Simulation summary

Task: estimate the RPBE//rev-vdW-DF2 result for the reaction of adsorbed HCOOH with adsorbed Cl to give adsorbed HCOO and adsorbed HCl on Mo(110) pre-covered with 8.0 Cl atoms per nm² (1.12 nm² cell) (remark: the barrier may be far too high, as the path may not begin at the reactant's lowest pose; the layer rearranges into a higher form than its reference, and a lower one may exist; it binds differently on the clean surface).
Answer: transition-state destabilization relative to the clean surface, both energies referenced to the gas (positive = less stable) 2.25 eV

Q: What does optB88-vdW//rev-vdW-DF2 give for the surface reaction CH3OH(ads) → CH2OH(ads) + H(ads) on Ru(0001) precovered with 1.3 ethylcyclopentadienyl groups per nm² (1.59 nm² cell) (remark: the same calculation in rev-vdW-DF2 missed its lab check on clean surfaces' barriers; the clean surface's cell may differ in width)?
A: The transition-state destabilization relative to the clean surface, both energies referenced to the gas (positive = less stable) is 0.17 eV.